Computed values

Task: estimate the transition-state theory on rev-vdW-DF2//r2SCAN+rVV10 result for MoCl5 adsorbed on a full inhibitor layer of 2,2,6,6-tetramethyl-3,5-heptanedione (enol) (bound by Hthd + NH2* → C11H19O2* + NH3; 1.7 per nm²), less one molecule per cell, on a-Si3N4 surface bearing 4.3 NH2 groups and 4.3 NH groups per nm² (1.16 nm² cell) (remark: not checked against measurements; one patch of a glass that a learned potential made; the adsorbed precursor is ionized, so this holds only at about one per cell; the reference layer relaxed to a lower form; the slab has a lower form; with estimated vibrations).
Answer: Arrhenius activation energy for molecular desorption (400 °C) 0.84 eV, log10(k_des/s⁻¹) for molecular desorption at 250 °C 8.4, log10(k_des/s⁻¹) for molecular desorption at 400 °C 10.3 and log10(k_des/s⁻¹) for molecular desorption at 550 °C 11.4